Simulation summary

| crystal | symmetry | system | method | remark | result |
|---|---|---|---|---|---|
| solid Ti(C13H19)2 (C13H19 has SMILES C=C(C)[CH-]C1=CCC2CC1C2(C)C) | - | molecular crystal, space group P212121, 8 formula units per primitive cell | rev-vdW-DF2 | this method missed its lab check on differences between like compounds; this functional's sublimation energies depend on the pseudopotentials | vibrationless sublimation energy Δ_subE at 0 K 138.1 kJ/mol; approximate solid-to-gas enthalpy change at 298 K (static energy change − 2RT) 133.2 kJ/mol; energy required to separate the crystal into isolated molecules frozen at their crystal geometry 141.9 kJ/mol; molecular relaxation energy (gas-phase minimum minus isolated molecule at its crystal geometry) -3.7 kJ/mol |
| a-As2Se3 | - | one triplet O2 molecule, at the minimum-energy site of one simulation cell, centre 2.8 Å from the closest atom of the guest-free glass, closest contact O···As = 3.00 Å | r²SCAN on r²SCAN+rVV10 geometries | not checked against measurements; a learned potential made the glass; the search can miss sites where the gas takes an electron or reacts | E_sol (vs. free gas, < 0 if bound) 0.08 eV |
| WCl* → W* + Cl* on Si-terminated tetragonal WSi2(112) with 4.8 preadsorbed I atoms per nm² | - | simulation cell of 1.24 nm² in the surface plane | harmonic transition-state theory on rev-vdW-DF2 | this method missed its lab check on clean surfaces' barriers; the saddle has no imaginary mode on a rigid slab; the surface itself rearranges; the layer rearranges into a higher form than its reference, and a lower one may exist | decadic logarithm of the forward rate coefficient in s⁻¹ at 200 °C 8.1; decadic logarithm of the forward rate coefficient in s⁻¹ at 300 °C 8.8; decadic logarithm of the forward rate coefficient in s⁻¹ at 400 °C 9.4 |
| adsorbate-free Rh (111) facet | - | surface Rh atom (bonded to 9 Rh, and to Cl of the adsorbate; level with the adsorbate-free surface's top heavy atom; one of 6 alike) beside intact adsorbed WCl6, adsorption density 1.01 nm⁻² | PBEsol ΔSCF on r²SCAN+rVV10 geometries | its lab check passed, but had no case like this; at best metastable, as a reacted form is lower | EB(Rh 3d5/2) (EF = 0, calibrated to one experimental line) 306.96 eV; Rh 3d5/2 binding energy shift relative to the substrate peak -0.26 eV |
| hexagonal tantalum(III) nitride | No. 187 | diffusion of interstitial Fe | RPBE on r²SCAN geometries | not checked against measurements; a lower path may be missing | barrier to migration parallel to the (001) plane 3.57 eV; upper bound on the 3D migration barrier 3.91 eV; highest saddle-point energy along the Fe diffusion path relative to bulk Fe 10.33 eV |
| bare monoclinic HfO2(001) | - | F atom (bonded to N, and to Hf of the surface) of intact adsorbed NF3, coverage 0.95 per nm² | PBEsol ΔSCF on r²SCAN+rVV10 geometries | its lab check passed, but had no case like this; the surface is metastable, as it has a lower form; at best metastable, as a reacted form is lower; less sure, as electrons probably drifted into a level that the hole pulls down | EB(F 1s) (adsorbate-free surface E_vac = 0, calibrated to one experimental line) 692.84 eV |
| Ta2N | P-3m1 | free-standing 0.46 nm diameter [0001] nanowire, 6 atoms per repeat, as Ta4N2 | PBEsol on rescaled r²SCAN geometries | - | max. site magnetic moment 0.08 μ_B; min. on-site moment μ_min (negative if antiparallel to μ_max) 0.01 μ_B; net total of the atom-resolved magnetic moments (6-atom cell) 0.24 μ_B |
| bare (0001)-oriented Ru | - | band of the symmetric C-H stretch of CH2 bonded to C and three Ru (one mode per cell) at the reacting site after the step ZnEt* → Zn* + Et* (earlier: ZnEt2 dissociates at its bond to Et), lateral cell size 1.0 nm² | PBEsol | the product may have lower forms | average bond length for the stretching mode 1.183 Å |
| dissociation of SiH3Cl* into SiH2Cl* and H* on the Si-terminated C54 TiSi2(111) surface precovered with 5.9 I atoms/nm² | - | simulation cell of 1.36 nm² in the surface plane | harmonic transition-state theory on RPBE//rev-vdW-DF2 | the surface itself rearranges; the layer has a lower arrangement that the search missed; the saddle has no imaginary mode on a rigid slab; the layer rearranges into a higher form than its reference, and a lower one may exist | log10(k_rev/s⁻¹) at 300 °C, per site at unit coverages 9.9 |
| low-density amorphous SiO2 | - | reaction Si-O + HCl → Si-Cl + H-O of one molecule with one Si-O bond, one bond selected for low ETS, r = 1.62 Å, CN(attacked Si) = 4 O, CN(leaving O) = 2 Si, θ(Si–O–Si) = 129° | PBE0-D3(BJ) on r²SCAN+rVV10 geometries | the glass is a bond-switching model | theoretical HOMO–LUMO gap at Γ of the initial molecule-free cell 8.24 eV; theoretical Γ–Γ gap of the periodic cell at the reactant-complex geometry 7.79 eV |
| CH3CHCH2* → CH3CCH2* + H* on Al/Cu-terminated η2-CuAl(001) (axes b < c < a) | - | - | RPBE//rev-vdW-DF2 | - | activation barrier relative to the adsorbed reactant 1.29 eV; TS energy vs. gas-phase reactant 0.72 eV |
| P substituting for Al at the Al3Sc(111)/N-terminated WC-type TaN(0001) coincidence interface | - | substituting at the most open Al lattice site, areal density one solute per 0.87 nm², 1:4 cell matching, rotation angle 0°, TaN in-plane strains of -1.6% and -1.6% | r2SCAN | not checked against measurements; an idealized interface, with no sites tried inside the TaN | solute segregation energy, referenced to a substitutional site in bulk Al3Sc (negative values favour segregation) -0.25 eV |
| atomic O adsorbed on Si-terminated MnP-type RhSi(011) (axes b < a < c) precovered with 15.2 Si per nm² | - | simulation cell of 1.58 nm² in the surface plane | rev-vdW-DF2 | - | d_min(O–Si), adsorbate O to surface Si 1.70 Å |
| ZrSi2 | Cmcm | B trapped at a vacancy of Zr | PBEsol on rescaled r²SCAN geometries | not checked against measurements | log₁₀(N_vac/N_host) for a trapped B fraction of 0.5 at T = 100 °C -22.0; log₁₀(N_vac/N_host) for a trapped B fraction of 0.5 at T = 400 °C -12.7; log₁₀(N_vac/N_host) for a trapped B fraction of 0.5 at T = 800 °C -8.3 |
| V_Ga near the Al2SiO5/GaN(0001) interface | - | 0.8 Å into GaN from interface 1, Ga-face GaN (0001) / Al2SiO5, mixed 3 N, 1 O coordination | HSE06 | one site in one model; the defect moves or rebonds away from this site; includes a wider rearrangement of the stack; not converged with the cell's size; this method missed its lab check; includes rebonding | mass-weighted displacement ΔQ between charge states +3 and +1 17.9 amu^½ Å |
| theta-aluminum(III) oxide | - | N substituting for O paired with the H interstitial, charge -1, spin 1/2, on the O site with 3 Al at a mean 1.83 Å, about Cs symmetry, nucleus: O with 4 Al at 1.84 to 2.00 Å, 2.38 Å from the atom with the most spin, mean of 2 alike | r²SCAN on HSE06 geometries | this charge is never the stable one | e²qQ/h for ¹⁷O -0.70 MHz; Voronoi spin population of the atom 0.032 electrons |
| amorphous Ta2O5 with 4.7 OH per nm² | - | O atom (in C3H8AlO2; bonded to C and Al; accepting an H bond from O) of the adsorbed product of the step O-AlMe(OiPr)* + H2O → O-Al(OH)(OiPr)* + CH4 (earlier: AlMe2(OiPr) monomer binds at O-H and loses Me as CH4), coverage 0.79 per nm² | PBEsol ΔSCF on r²SCAN+rVV10 geometries | its lab check passed, but had no case like this; one small patch, and a learned potential made the glass; the surface is metastable, as it has a lower form; the product may have lower forms | EB(O 1s) (adsorbate-free surface E_vac = 0, calibrated to one experimental line) 535.85 eV; O 1s binding energy shift relative to the substrate peak 0.51 eV |
| amorphous GaZnO_x (Ga/Zn = 1/1) | - | O atom (bonded to 2 Ga and 1 Zn; 3.83 Å from the defect) at an O vacancy (charge 0; the missing O was bonded to 2 Ga and 2 Zn; nearest metals Ga at 1.2 Å, Ga at 1.6 Å, Zn at 2.4 Å, Zn at 2.4 Å and Zn at 3.4 Å) | r2SCAN | not checked against measurements; a learned potential made the glass; with the core hole its sign may differ | O 1s binding energy shift without final-state effects, relative to the O average in the defect-free film -0.35 eV; initial-state contribution to the O 1s binding energy shift, referenced to the same atom with no defect present -0.10 eV |
| amorphous GaZnO_x (Ga/Zn = 1/5) | - | Zn atom (bonded to 3 O; to 4 O without the defect; 2.53 Å from the defect) at an O vacancy (charge +2; the missing O was bonded to 1 Ga and 3 Zn; nearest metals Zn at 2.3 Å, Zn at 2.4 Å, Zn at 2.5 Å, Ga at 3.1 Å and Zn at 3.4 Å) | r2SCAN | not checked against measurements; a learned potential made the glass; includes a lasting rearrangement of the glass; without the cell's charged background, about 0.2 eV higher per unit of positive charge; with the core hole its sign may differ | Zn 1s binding energy shift without final-state effects, relative to the Zn average in the defect-free film 0.76 eV; initial-state contribution to the Zn 1s binding energy shift, referenced to the same atom with no defect present 0.98 eV |
| hydroxylated monoclinic ZrO2(-111) surface (4.5 bridging OH/nm²) | - | surface Zr atom (bonded to 6 O, and to Cl of the adsorbate; 1.7 Å below the adsorbate-free surface's top heavy atom) beside reacted HfCp2Cl2 (split into C10H10ClHf (on O) and Cl (on Zr)), adsorption density 0.75 nm⁻² | r²SCAN ΔSCF on r²SCAN+rVV10 geometries | its lab check passed, but had no case like this; its calibration, in a metal, may not carry over; other products may be lower; less sure for a transition metal in a compound | EB(Zr 3d5/2) (adsorbate-free surface E_vac = 0, calibrated to one experimental line) 186.21 eV |
| amorphous oxide with a metal composition of In:Ga:Zn = 3:1:1 | - | O atom (bonded to 3 In and 1 Ga; 3.33 Å from the defect) at interstitial H (charge +1; as a hydroxyl; nearest metals Zn at 2.4 Å, Zn at 2.4 Å, In at 2.7 Å, In at 2.9 Å and Ga at 3.0 Å) | r2SCAN | not checked against measurements; a learned potential made the glass; without the cell's charged background, about 0.2 eV higher per unit of positive charge; with the core hole its sign may differ | O 1s binding energy shift without final-state effects, relative to the O average in the defect-free film 0.42 eV; initial-state contribution to the O 1s binding energy shift, referenced to the same atom with no defect present -0.02 eV |
| β-gallium sesquioxide | No. 12 | F substituting for O paired with Mg substituting for Ga, defect charge 0, 3-fold O site (O–Ga 1.84–1.94 Å) and 6-fold Ga site (Ga–O 1.94–2.07 Å) | r2SCAN | - | avg. Bader charge (3 O sites, 3.1 Å from defect center) -1.32 e; Bader charge on a single O atom at 3.7 Å from the defect centre -1.29 e; Bader charge on a single Ga atom at 3.8 Å from the defect centre 2.00 e; Bader charge on a single O atom at 3.8 Å from the defect centre -1.29 e; Bader charge on a single O atom at 3.9 Å from the defect centre -1.30 e |
| Mg-substituted polar orthorhombic Hf0.5Zr0.5O2 with Mg on 6.25% of cation sites and 3.12% of the O sites vacant to compensate it | - | (001) film, biaxial strain ε = -2%, one Hf15Zr15Mg2O62 quasirandom cell, lowest-lying unconstrained +P to −P path found, 32 f.u. | HSE06 on r²SCAN+rVV10 geometries | not checked against measurements | ΔEsw (switching barrier) 24.5 meV per formula unit |
| freestanding Hf0.5Zr0.5O2 membrane with (111) faces and 6 cation layers, derived from the monoclinic P21/c polymorph | - | Hf and Zr in alternate planes, bare, doped with 1 Si for Hf per 49 Å² cell, dopants in the second cation layer | r²SCAN on r²SCAN+rVV10 geometries | not checked against measurements | solution energy with α-cristobalite consumed and monoclinic HfO2 released 1.640 eV per Si; doping-induced shift of the dopant-side vacuum level relative to the far-side vacuum level -0.01 eV |
| the transition state of the gas-phase ligand exchange CoCl2 + SiH2Cl2 → CoHCl + SiHCl3 | - | quartet path | ωB97X-D3(BJ) | - | forming Si–Cl bond length 2.34 Å; MBO(Si···Cl) for the bond being formed 0.66 |
| bare Ir(111) | - | ordered monolayer of the alkyne C8H6 (R-C≡CH → RCC* + ½ H2, R = phenyl), 4.49 molecules per nm², 2 per cell | BEEF-vdW on rev-vdW-DF2 geometries | not checked against measurements; a thicker slab probably binds a little more strongly | energy change per molecule on reaction of the gas with the uncoated surface (negative if energy is released) -1.37 eV |
| splitting of the silicon model compound SiH2(SiH3)-SiH3 at the Si-Si bond by the F⁻ anion in water | - | associative attack at 1 molar etchant, with 4 more water molecules included explicitly | LC-ωPBE-D3(BJ)/SMD//B3LYP-D4 | this method missed its lab check | ΔG of the reactant complex vs. separated reactants (25 °C) 32.1 kJ/mol; Gibbs free energy of the first transition state (Si-F bond formation) relative to the separated reactants at 25 °C 70.0 kJ/mol; relative free energy ΔG of the adduct IM1 at 25 °C (separated reactants taken as zero) 58.8 kJ/mol; Gibbs energy of the second transition state relative to the separated reactants (Si-O forms and Si-Si breaks, 25 °C) 122.0 kJ/mol; Gibbs free energy of the second intermediate (bond cleaved, new group on the central atom) relative to the separated reactants at 25 °C 110.3 kJ/mol; ΔG(TS3, 2 H transfers) vs. separated reactants at 25 °C 119.7 kJ/mol |
| low-density non-crystalline InGaZnO4 (mass density 5.53 g/cm³) | - | O atom (neighbours Zn at 1.98 Å (which has 5 O), Zn at 1.99 Å (4 O), Zn at 2.04 Å (4 O), In at 2.05 Å (5 O)), sample 8, generated by quenching, no defect introduced, smeared by 1 eV, energy axis anchored to the peak position measured for ZnO | LAK with a full core hole on r²SCAN geometries | not checked against measurements; a learned potential made the glass | σ_peak (O K-edge absorption, 1st of 4 peaks) 0.89 Mb; O K-edge absorption cross section at the 2nd of 4 peaks 0.87 Mb; oxygen K-edge X-ray absorption cross section at peak 3 of 4 1.00 Mb; O K-edge XAS peak cross-section (peak 4 of 4) 0.35 Mb |
| self-standing CeO2(110) film of 8 cationic layers derived from the bulk Fm-3m fluorite structure | - | replacement of 3 O by 2 N at an areal density of 1 per 42 Å² on each face | r²SCAN+rVV10 | not checked against measurements | avg. bond length of surface O (CN = 3) 2.30 Å; mean Bader charge of 3-coordinate oxygen at the surface -1.20 e |
| shorted capacitor of polar (Pca21) Hf0.5Zr0.5O2 (001) on Ti-ended TiN(111) and under Al(111) | - | 8 cation planes thick, ordered alloy, rock-salt TiN and fcc Al strained to fit the film, abrupt single-domain model, polarization counted from cubic fluorite, polarized toward the top interface, at the interface that the polarization points toward | r²SCAN+rVV10 | not checked against measurements; the top electrode is strained by up to 6.9%; an electrode reconstructed | density of atomic contacts across the interface between film-side O and electrode-side Al 7.6 per nm²; minimum O(film)–Al(electrode) interatomic distance d_min 1.88 Å; mean interfacial bond length between film O and electrode Al 1.89 Å; density of atomic contacts across the interface between film-side Hf and electrode-side Al 15.1 per nm²; minimum Hf(film)–Al(electrode) interatomic distance d_min 2.91 Å; mean interfacial bond length between film Hf and electrode Al 3.07 Å |
| first intermediate of Ge-Si bond rupture in GeH2(OH)-SiH3 (cluster representation of SiGe) by OH⁻ and N(CH3)4⁺ in water | - | 3 further explicit waters, etchant at 1 mol/L, its parts already together, associative path; at this point: adduct | ωB97M-V/SMD//B3LYP-D4 | - | Wiberg bond index of the Ge–Si bond to the leaving group 0.97; q_IAO(central Ge) 0.65 e; IAO-derived partial atomic charge on the Si being displaced 0.39 e |
| protonolysis reaction BCl2OCH3(g) + CH3OH(g) → BCl(OCH3)2(g) + HCl(g) | - | - | CCSD(T)//ωB97X-D3(BJ) | the same calculation in ωB97M-V missed its lab check on activation energies | singlet TS enthalpy relative to isolated reactants (T = 298 K) 23.8 kJ/mol |